DFT results

Formula  Symmetry  Case  Method  Result
body-centered cubic gold  -  point defect Al_Au, on 1 of 32 sublattice sites  r2SCAN+SOC  electronic density of states near the Fermi level (within about 0.4 eV) 0.287 states/eV per atom
Ga4Ag6Ca  P-6m2  point defect Pt_Ag (10-fold site), on 1 of 18 sublattice sites  HSE06  electronic density of states near the Fermi level (within about 0.4 eV) 0.316 states/eV per atom
Zr8C3N2  C2/m  -  r2SCAN  electronic density of states near the Fermi level (within about 0.4 eV) 0.392 states/eV per atom
La5Mg6Sr  C2/m  -  r2SCAN  electronic density of states near the Fermi level (within about 0.4 eV) 0.996 states/eV per atom
Hf2Te  C2/m  -  PBEsol  electronic density of states near the Fermi level (within about 0.4 eV) 0.746 states/eV per atom
Ru12MoW3  Pmm2  -  PBEsol  electronic density of states near the Fermi level (within about 0.4 eV) 0.984 states/eV per atom
Al3Zn5La2  P-4m2  point defect V_Al^× (5-fold site), cell size N_atoms = 30  HSE06  electronic density of states near the Fermi level (within about 0.4 eV) 0.414 states/eV per atom
B20 AlPt  P213  point defect Mg_Al, 25% Mg doping  WC  electronic density of states near the Fermi level (within about 0.4 eV) 0.364 states/eV per atom
Na9Li6Mg  R3m  middle pair  LDA  electronic density of states near the Fermi level (within about 0.4 eV) 0.472 states/eV per atom
Ni4HfP2  P42/mnm  -  AM05  electronic density of states near the Fermi level (within about 0.4 eV) 0.674 states/eV per atom
Mo3W4  C2/m  -  HSE06  electronic density of states near the Fermi level (within about 0.4 eV) 0.388 states/eV per atom
Ni2Nb2GeSi  P4mm  point defect Ti_Nb (next to 4 Ge, 4 Nb, 4 Ni and 1 Si), on 1 of 8 sublattice sites  PBEsol  electronic density of states near the Fermi level (within about 0.4 eV) 0.717 states/eV per atom
Ga3InZn  P1  point defect Ag_Zn, on 1 of 5 sublattice sites  r2SCAN  electronic density of states near the Fermi level (within about 0.4 eV) 0.321 states/eV per atom
FeCo  P4mm  point defect Co_Fe^× (site 2 of 4), cell size N_atoms = 32  PBEsol  electronic density of states near the Fermi level (within about 0.4 eV) 0.881 states/eV per atom; electron spin polarization in an energy window around EF -56.01 %; total spin moment per cell 68.99 μB; maximum site-projected spin moment 2.759 μB
SnAg4Ba2Ge3  P-4m2  point defect V_Sn^×, cell size N_atoms = 40  HSE06  electronic density of states near the Fermi level (within about 0.4 eV) 0.440 states/eV per atom
ZrHfSi2  Amm2  point defect As_Si (next to 4 Hf, 2 Si and 3 Zr), on 1 of 12 sublattice sites  optB88-vdW  electronic density of states near the Fermi level (within about 0.4 eV) 0.371 states/eV per atom